Calculated properties

mono-H diamond(100)-(2×1), one H per dimer atom, etch step (*C)CH3 + H(g) → *C• + CH4(g) (H• breaking the last C-C back bond; once the site has reacted with 2 H2), in-plane supercell area: 1.01 nm2 by r2SCAN+rVV10 => Bader charge of the reacting H atom in the activated complex -0.08 e
β-Si3N4(0001) with NH2 at 6.0 × 10¹⁴ cm⁻² and NH at 6.0 × 10¹⁴ cm⁻², reaction N-H* + ZnMe2 → N-ZnMe* + CH4 (first ligand exchange), computational cell spanning 1.50 nm^2 by r2SCAN+rVV10 (remark: charges from the smooth valence density) => atoms-in-molecules (Bader) charge on the reacting hydrogen in the activated complex 0.36 e, atoms-in-molecules (Bader) charge on the reacting zinc in the activated complex 0.99 e, atoms-in-molecules (Bader) charge on the reacting carbon in the activated complex -0.40 e
otherwise clean (110)-oriented GaSb surface, reaction Ga(C2H5)2* → GaC2H5* + H* + C2H4(g) (β-hydride elimination; the group's β H atom goes to a surface Ga atom that is three or more bonds from its site) at two bonded surface atoms (Ga-H and Sb-Ga(C2H5)2), 1.58 nm² simulation cell by r2SCAN+rVV10 => net charge of the reacting H atom from Bader analysis of the transition state -0.33 e
4H-SiC(000-1) slab whose top-layer C atoms are each capped with a single H, etch step (*Si)3CH + CH3(g) → (*Si)3C• + CH4(g) (CH3• taking H), lateral cell size: 0.98 nm² by r2SCAN+rVV10 (remark: on the hexagonally stacked one of this polytype's two terraces; charges from the smooth valence density) => Bader charge QB (reacting H, TS) 0.15 e
hydroxylated bixbyite In2O3(111), with 3.4 bridging OH per nm², reaction O-H* + Sn(OMe)4 → O-Sn(OMe)3* + MeOH (first ligand exchange), 1.78 nm² cell by r2SCAN+rVV10 (remark: the saddle may be that of another motion) => net charge of the reacting H atom from Bader analysis of the transition state 0.62 e, net charge of the reacting Sn atom from Bader analysis of the transition state 2.53 e
hydroxylated α-cristobalite SiO2(101) (single silanols, 4.9 OH/nm²), reaction O-H* + Ge(OEt)4 → O-Ge(OEt)3* + EtOH (first ligand exchange), computational cell spanning 1.63 nm^2 by r2SCAN+rVV10 (remark: charges from the smooth valence density) => atoms-in-molecules (Bader) charge on the reacting hydrogen in the activated complex 0.66 e, atoms-in-molecules (Bader) charge on the reacting germanium in the activated complex 2.45 e